First-principles data

crystal  symmetry  method  result
C12H9CdCl2N3  P-1  r²SCAN+rVV10  Bader volume averaged over Cd sites 17.0 Å3; Bader volume averaged over C sites 9.8 Å3; Bader volume averaged over N sites 13.4 Å3; Bader volume averaged over H sites 5.8 Å3; Bader volume averaged over Cl sites 32.4 Å3
Ni4Rh7Ir  P-1, no. 2  r²SCAN  Bader volume averaged over Ni sites 10.5 Å3; Bader volume averaged over Rh sites 14.0 Å3; Bader volume averaged over Ir sites 15.2 Å3
HfTi5N5  C2/m  r²SCAN  Bader volume averaged over Hf sites 10.0 Å3; Bader volume averaged over Ti sites 10.1 Å3; Bader volume averaged over N sites 11.6 Å3
Pd3Ag2Al  Cmmm, no. 65  r²SCAN  Bader volume averaged over Pd sites 18.1 Å3; Bader volume averaged over Ag sites 16.0 Å3; Bader volume averaged over Al sites 6.3 Å3
PdAl3  P2_1/m, no. 11  r²SCAN  Bader volume averaged over Pd sites 29.2 Å3; Bader volume averaged over Al sites 11.1 Å3
Ca2Cu3O5  Immm, no. 71  r²SCAN+U  Bader volume averaged over Ca sites 11.2 Å3; Bader volume averaged over Cu sites 10.1 Å3; Bader volume averaged over O sites 12.0 Å3
SrMg4Cu  Pmma  r²SCAN  Bader volume averaged over Sr sites 23.3 Å3; Bader volume averaged over Mg sites 18.2 Å3; Bader volume averaged over Cu sites 51.9 Å3
Ba2Au3Zn4Bi  P-4m2, no. 115  r²SCAN  Bader volume averaged over Ba sites 26.5 Å3; Bader volume averaged over Au sites 28.8 Å3; Bader volume averaged over Zn sites 17.1 Å3; Bader volume averaged over Bi sites 30.6 Å3
SrZnSb2  I4/mmm, no. 139  r²SCAN+rVV10  Bader volume averaged over Sr sites 20.1 Å3; Bader volume averaged over Zn sites 16.8 Å3; Bader volume averaged over Sb sites 36.4 Å3
Ca2MgRh5Si2  P4/mbm, no. 127  r²SCAN  Bader volume averaged over Ca sites 12.1 Å3; Bader volume averaged over Mg sites 6.0 Å3; Bader volume averaged over Rh sites 22.5 Å3; Bader volume averaged over Si sites 10.2 Å3
CsRbSr2As2  P4mm, no. 99  r²SCAN+rVV10  Bader volume averaged over Cs sites 44.5 Å3; Bader volume averaged over Rb sites 35.0 Å3; Bader volume averaged over Sr sites 22.3 Å3; Bader volume averaged over As sites 56.5 Å3
Cs3Ge2Br3Cl4  Imm2, no. 44  r²SCAN+rVV10  Bader volume averaged over Cs sites 39.3 Å3; Bader volume averaged over Ge sites 16.6 Å3; Bader volume averaged over Br sites 36.1 Å3; Bader volume averaged over Cl sites 34.4 Å3
Tl2Ag2MnO6  C2/m, no. 12  r²SCAN  Bader volume averaged over Tl sites 16.4 Å3; Bader volume averaged over Ag sites 23.8 Å3; Bader volume averaged over Mn sites 6.8 Å3; Bader volume averaged over O sites 13.2 Å3
ZrF4  Ccce, no. 68  r²SCAN+rVV10  Bader volume averaged over Zr sites 9.5 Å3; Bader volume averaged over F sites 12.6 Å3
Mg3PtAu  Fmmm, no. 69  r²SCAN  Bader volume averaged over Mg sites 6.5 Å3; Bader volume averaged over Pt sites 37.2 Å3; Bader volume averaged over Au sites 35.7 Å3
BiTeI  P3m1  r²SCAN+rVV10  Bader volume averaged over Bi sites 26.6 Å3; Bader volume averaged over Te sites 42.9 Å3; Bader volume averaged over I sites 45.7 Å3
Ta5Nb6Pt  Immm, no. 71  r²SCAN  Bader volume averaged over Ta sites 18.2 Å3; Bader volume averaged over Nb sites 16.4 Å3; Bader volume averaged over Pt sites 23.1 Å3
LiPd4HgP  P4/mmm, no. 123  r²SCAN  Bader volume averaged over Li sites 3.4 Å3; Bader volume averaged over Pd sites 17.6 Å3; Bader volume averaged over Hg sites 22.3 Å3; Bader volume averaged over P sites 12.6 Å3
LaZn3As3  Pnma  r²SCAN  Bader volume averaged over La sites 22.3 Å3; Bader volume averaged over Zn sites 14.9 Å3; Bader volume averaged over As sites 27.5 Å3
YBi15O24  Pm, no. 6  r²SCAN  Bader volume averaged over Y sites 14.0 Å3; Bader volume averaged over Bi sites 21.1 Å3; Bader volume averaged over O sites 14.7 Å3
Ti4N3S  P63/mmc  r²SCAN  Bader volume averaged over Ti sites 8.2 Å3; Bader volume averaged over N sites 11.6 Å3; Bader volume averaged over S sites 18.0 Å3
Hf3Bi  Cmcm, no. 63  r²SCAN  Bader volume averaged over Hf sites 20.5 Å3; Bader volume averaged over Bi sites 30.5 Å3
HgMnO3  P-1, no. 2  r²SCAN+U  Bader volume averaged over Hg sites 17.7 Å3; Bader volume averaged over Mn sites 6.8 Å3; Bader volume averaged over O sites 11.8 Å3
Cs2AmCl6  I4/mmm, no. 139  r²SCAN+rVV10  Bader volume averaged over Cs sites 36.9 Å3; Bader volume averaged over Am sites 17.4 Å3; Bader volume averaged over Cl sites 32.2 Å3